Computed values

rhombohedral AlCu6Co(11-20) surface (R-3m), 10.1 Å film by HISS (remark: doubtful: it includes the strain energy of another functional's geometry) → γ_surf 1.5 J/m2
Y3RhPd2InSn2 (Cm), neutral Pd interstitial, 27-atom cell by HISS → electronic density of states near the Fermi level (within about 0.4 eV) 0.342 states/eV per atom
monoclinic VTi2N3(010) surface (P2_1/m), 8.8 Å film by r2SCAN → work function φ 3.2 eV
orthorhombic PdRb2O2(010) surface (Immm), 6.1 Å film by LDA (remark: doubtful: it includes the strain energy of another functional's geometry) → γ_surf 0.6 J/m2
hexagonal AuIr2La3Mg3 (P-62m) by r2SCAN → electronic density of states near the Fermi level (within about 0.2 eV) 0.679 states/eV per atom
tetragonal NbTaC2 (P4/nmm) by PBEsol → lowest Γ-point phonon frequency excluding acoustic modes (imaginary reported as negative) 126.7 cm^-1
AgHgF6 (P-1) by HSE06 → electronic density of states near the Fermi level (within about 0.4 eV) 0.121 states/eV per atom
GaAl3As3Sb (P3m1) by HSE06 → ΔHf -0.5 eV atom⁻¹
tetragonal Nb2TaSi2 (P4/mbm) by r²SCAN+D3(BJ)+SOC → electronic density of states near the Fermi level (within about 0.4 eV) 0.498 states/eV per atom
orthorhombic Ti2Mg2SrO7 (Imm2), neutral native O interstitial (O_i), 24-atom cell by r²SCAN+D3(BJ) → theoretical widest band gap in the vicinity of the Fermi level 2.611 eV, theoretical electronic gap between occupied and empty levels 2.611 eV
Ag3Au2, (0001) thin film, about 12 Å thick ({111} on the underlying cubic axes), with Li for the outermost Ag by PBEsol (remark: doubtful) → work function φ 3.6 eV
orthorhombic Ba2SiO4 (Pnma), Ba-site Y (Y_Ba) (7-fold site), 1 in 8 by WC (remark: doubtful: it includes the strain energy of another functional's geometry) → substitutional energy 1.3 eV
rhombohedral MoNbTi2C4(11-20) surface (R-3m), 6.1 Å film by HISS → theoretical VBM–CBM gap 0.0 eV
monoclinic Mo3P (C2), P-site As (As_P), 1 in 8 by HSE06 (remark: doubtful: it includes the strain energy of another functional's geometry) → substitutional energy 1.4 eV
tetragonal VZr2Si2 (P4/mbm), neutral vacancy on the Zr sublattice (v_Zr), 30-atom cell, from the pure elements by r²SCAN-L (remark: doubtful: it includes the strain energy of another functional's geometry) → E_f 4.2 eV
La3NiSn (P63/mmc) by MACE-MPA-0 (machine-learned potential) → elastic stiffness constant C44 24.09 GPa, Poisson's ratio (Voigt–Reuss–Hill average) 0.280, polycrystalline longitudinal sound velocity 2.758 km/s, polycrystalline shear wave velocity 1.524 km/s, Debye temperature from elastic wave velocities 166.1 K
tetragonal Mo8Ta(110) surface (I4/mmm), 13.3 Å film by PBEsol → γ_surf 3.2 J/m2
hexagonal Cu2Nb(10-10) surface (P6_3/mmc), 8.4 Å film by HSE06 → work function φ 4.0 eV
MgHgZn2Te4 (I-42m) by PBEsol → directionally averaged hole effective mass (harmonic mean) 0.189 m_0
rhombohedral NiCoHfSi3 (R3m), Ni-site Pt (Pt_Ni), 1 in 4 by r2SCAN → unit cell dimension a 3.892 Å, cell parameter along the c axis 19.89 Å, doped-site bond distance d_avg, averaged over the 7 nearest neighbours 2.585 Å, per-atom volume change ΔV/V0 0.503 %
SnSiO4 (Cmmm), Bi substituting for Si, 1 in 4 by PBEsol+D3(BJ) (remark: doubtful) → cell spin magnetic moment 0.246 Bohr magnetons, maximum atom-resolved spin moment 0.030 Bohr magnetons
trigonal AlZn2Y3Mg3 (P31m), neutral vacancy on the Zn sublattice (V_Zn), 27-atom cell by MS0 → electronic density of states near the Fermi level (within about 0.4 eV) 0.679 states/eV per atom
monoclinic Zn2SrF6(010) surface (C2/m), 8.0 Å film by HSE06 → theoretical VBM–CBM gap 6.8 eV
monoclinic Mo3Ti4(010) surface (Cm), 7.9 Å film by optPBE-vdW → work function φ 3.8 eV
CuIn2Se3Cl (P1), neutral Cl vacancy, 35-atom cell by PBEsol → theoretical widest band gap in the vicinity of the Fermi level 0.856 eV, theoretical electronic gap between occupied and empty levels 0.000 eV
tetragonal SnBa4P (P4/mmm) by HISS+SOC → electronic density of states near the Fermi level (within about 0.2 eV) 0.510 states/eV per atom
tetragonal Rh2HfLa (P4/mmm) by PBEsol → bulk modulus B 132 GPa
rhombohedral AlInPSb (R3m), neutral vacancy on the P sublattice (V_P) (next to 4 Al), 32-atom cell, from the pure elements by HSE06 (remark: doubtful: it includes the strain energy of another functional's geometry) → E_f 3.9 eV
tetragonal Al2CoTa (P4/mmm) by OFR2 → electronic density of states near the Fermi level (within about 0.2 eV) 0.458 states/eV per atom, mean Fermi velocity ⟨vF⟩ 3.318 10⁵ m/s
Ag2FeLa5, (010) thin film, about 12 Å thick (on the ordered crystal's own axes), with Y for the outermost La by PBEsol (remark: doubtful) → average nearest-neighbor distance 2.795 Å, dNN between a substituted site and the rest of the film 2.587 Å
NbWMo3 (I4mm), (110) surface, 4.5 Å film by HSE06 → work function φ 4.5 eV
monoclinic VCaRbI4Cl2 (C2) by HSE06 → total magnetic moment per atom 0.2 μB/atom